According to PBEsol, a neutral titanium-site vacancy in tetragonal Ti-W-Mo-Al compound Ti₂WMoAl₁₂ [I4/mmm, tetragonal] (32-atom host supercell) has an average nearest-neighbor outward relaxation at the defect site of -0.017 angstrom and a displacement d_max of the most displaced host atom of 0.125 angstrom.
At the r2SCAN level, a neutral Zr vacancy in HfZrCN [R3m] (28-atom cell) shows an average nearest-neighbor outward relaxation at the defect site of 0.116 angstrom and a displacement d_max of the most displaced host atom of 0.135 angstrom.
According to PBEsol, a neutral germanium-site vacancy (next to 4 Si) in rhombohedral Ge₃Si₂ [R3̄m, rhombohedral] (30-atom host supercell) has an average nearest-neighbor outward relaxation at the defect site of -0.371 angstrom and a displacement d_max of the most displaced host atom of 0.664 angstrom.
According to r2SCAN, a neutral aluminum-site vacancy in MnAl₂O₄ spinel [Fd3̄m, cubic] (28-atom host supercell) has an average nearest-neighbor outward relaxation at the defect site of 0.247 angstrom and a displacement d_max of the most displaced host atom of 0.356 angstrom.
According to PBE, a neutral oxygen-site vacancy (site 1 of 3) in orthorhombic RuIr₃O₈ (ruthenium iridium oxide) [Cmmm, orthorhombic] (24-atom host supercell) has an average nearest-neighbor outward relaxation at the defect site of -0.131 angstrom and a displacement d_max of the most displaced host atom of 0.199 angstrom.
According to PBE, neutral arsenic on the gallium site (site 4 of 4) in trigonal Ga₄AsSb₃ [P3m1, trigonal] (32-atom host supercell) has an average nearest-neighbor outward relaxation at the defect site of 0.086 angstrom and a displacement d_max of the most displaced host atom of 0.125 angstrom.
According to PBE, a neutral aluminum-site vacancy in orthorhombic InAlAsSb [P222₁, orthorhombic] (32-atom host supercell) has an average nearest-neighbor outward relaxation at the defect site of -0.283 angstrom and a displacement d_max of the most displaced host atom of 0.499 angstrom.
According to PBEsol, a neutral silicon-site vacancy (site 2 of 3) in trigonal PbSiC₂ [P3m1, trigonal] (36-atom host supercell) has an average nearest-neighbor outward relaxation at the defect site of 0.408 angstrom and a displacement d_max of the most displaced host atom of 0.641 angstrom.
According to PBE, a neutral aluminum-site vacancy (site 2 of 3) in monoclinic Zr-Al compound ZrAl₃ [C2/m, monoclinic] (32-atom host supercell) has an average nearest-neighbor outward relaxation at the defect site of -0.036 angstrom and a displacement d_max of the most displaced host atom of 0.123 angstrom.
At the r2SCAN level, a neutral silicon-site vacancy in hexagonal Ge₃Si [P6̄m2, hexagonal] (32-atom host supercell) shows an average nearest-neighbor outward relaxation at the defect site of -0.063 angstrom and a displacement d_max of the most displaced host atom of 0.295 angstrom.
According to PBEsol, a neutral oxygen-site vacancy (next to 2 Hf and 1 Sn) in orthorhombic Hf₂TiSnO₈ (hafnium titanium tin oxide) [Immm, orthorhombic] (24-atom host supercell) has an average nearest-neighbor outward relaxation at the defect site of -0.093 angstrom and a displacement d_max of the most displaced host atom of 0.531 angstrom.
According to r2SCAN, a neutral zirconium-site vacancy in orthorhombic HfZrNbN₃ (hafnium zirconium niobium nitride) [Imm2, orthorhombic] (30-atom host supercell) has an average nearest-neighbor outward relaxation at the defect site of 0.075 angstrom and a displacement d_max of the most displaced host atom of 0.177 angstrom.
At the PBEsol level, a neutral Te vacancy in CdZnTe2 [P-4m2] (32-atom cell) shows an average nearest-neighbor outward relaxation at the defect site of -0.117 angstrom and a displacement d_max of the most displaced host atom of 0.855 angstrom.
According to PBEsol, a neutral N vacancy (next to 6 Zr) in HfZrN2 [P-3m1] (36-atom cell) has an average nearest-neighbor outward relaxation at the defect site of 0.063 angstrom and a displacement d_max of the most displaced host atom of 0.069 angstrom.
At the PBEsol level, a neutral silver-site vacancy in B1 AgCl (32-atom host supercell) shows an average nearest-neighbor outward relaxation at the defect site of 0.077 angstrom and a displacement d_max of the most displaced host atom of 0.077 angstrom.
At the PBE level, a neutral Cd vacancy in Cd2SSe [P-4m2] (32-atom cell) shows an average nearest-neighbor outward relaxation at the defect site of -0.117 angstrom and a displacement d_max of the most displaced host atom of 0.214 angstrom.
At the PBEsol level, a neutral magnesium-site vacancy (site 2 of 3) in trigonal MgZnO₂ (magnesium zinc oxide) [P3m1, trigonal] (36-atom host supercell) shows an average nearest-neighbor outward relaxation at the defect site of 0.290 angstrom and a displacement d_max of the most displaced host atom of 0.310 angstrom.
According to PBE+D3(BJ), a neutral vacancy (site 1 of 2) in monoclinic Te [C2, monoclinic] (-2% biaxial strain in the (112̄0) plane, 24-atom supercell) has an average nearest-neighbor outward relaxation at the defect site of -0.103 angstrom and a displacement d_max of the most displaced host atom of 0.370 angstrom.
According to LDA, a neutral copper-site vacancy in infinite-layer CaCuO₂ (32-atom host supercell) has an average nearest-neighbor outward relaxation at the defect site of 0.099 angstrom and a displacement d_max of the most displaced host atom of 0.130 angstrom.
At the r2SCAN level, a neutral zirconium-site vacancy (site 2 of 2) in monoclinic Zr₂SiGeO₈ [C2, monoclinic] (24-atom host supercell) shows an average nearest-neighbor outward relaxation at the defect site of 0.199 angstrom and a displacement d_max of the most displaced host atom of 0.505 angstrom.
At the PBEsol level, neutral cobalt on the vanadium site in monoclinic CoV₂O₆ (cobalt vanadium oxide) [C2/m, monoclinic] (27-atom host supercell) shows an average nearest-neighbor outward relaxation at the defect site of 0.032 angstrom and a displacement d_max of the most displaced host atom of 0.189 angstrom.
According to r2SCAN, a neutral titanium-site vacancy in orthorhombic Ti-Al compound TiAl₃ [Cmmm, orthorhombic] (36-atom host supercell) has an average nearest-neighbor outward relaxation at the defect site of -0.030 angstrom and a displacement d_max of the most displaced host atom of 0.212 angstrom.
According to r2SCAN, a neutral silicon-site vacancy (site 8 of 9) in monoclinic SnSi₉ (tin silicide) [Cm, monoclinic] (30-atom host supercell) has an average nearest-neighbor outward relaxation at the defect site of -0.068 angstrom and a displacement d_max of the most displaced host atom of 0.141 angstrom.
According to PBEsol, neutral aluminum on the copper site in trigonal Pt-Cu-Al compound PtCuAl₃ [P3m1, trigonal] (30-atom host supercell) has an average nearest-neighbor outward relaxation at the defect site of 0.058 angstrom and a displacement d_max of the most displaced host atom of 0.136 angstrom.
According to PBE, a neutral nitrogen-site vacancy in tetragonal In₂PN [P4̄m2, tetragonal] (32-atom host supercell) has an average nearest-neighbor outward relaxation at the defect site of 0.074 angstrom and a displacement d_max of the most displaced host atom of 0.159 angstrom.
According to PBE, a neutral phosphorus-site vacancy (site 1 of 3) in tetragonal Li₃AgBe₄P₄ (lithium silver beryllium phosphide) [I4mm, tetragonal] (24-atom host supercell) has an average nearest-neighbor outward relaxation at the defect site of -0.142 angstrom and a displacement d_max of the most displaced host atom of 2.206 angstrom.
At the PBEsol level, neutral titanium on the tantalum site in trigonal TaWTiN₃ (tantalum tungsten titanium nitride) [P3, trigonal] (36-atom host supercell) shows an average nearest-neighbor outward relaxation at the defect site of -0.034 angstrom and a displacement d_max of the most displaced host atom of 0.035 angstrom.
According to r2SCAN, a neutral Mg-on-Sn antisite in MgSnN2 [R3m] (28-atom cell) has an average nearest-neighbor outward relaxation at the defect site of 0.001 angstrom and a displacement d_max of the most displaced host atom of 0.099 angstrom.
At the r2SCAN+D3(BJ) level, a neutral Se-on-S antisite in In3GaSe3S [P3m1] (32-atom cell) shows an average nearest-neighbor outward relaxation at the defect site of 0.034 angstrom and a displacement d_max of the most displaced host atom of 0.037 angstrom.
According to PBEsol, a neutral Ni vacancy in Na2NiO2 [P-3m1] (35-atom cell) has an average nearest-neighbor outward relaxation at the defect site of 0.241 angstrom and a displacement d_max of the most displaced host atom of 0.377 angstrom.
According to rev-vdW-DF2, a neutral Te-on-Mo antisite in HfMoSe3Te [P3m1] (24-atom cell) has an average nearest-neighbor outward relaxation at the defect site of 0.177 angstrom and a displacement d_max of the most displaced host atom of 0.243 angstrom.
According to PBE, a neutral C vacancy (next to 3 Si and 1 Sn) in GeSi3C3Sn [P3m1] (32-atom cell) has an average nearest-neighbor outward relaxation at the defect site of -0.101 angstrom and a displacement d_max of the most displaced host atom of 0.361 angstrom.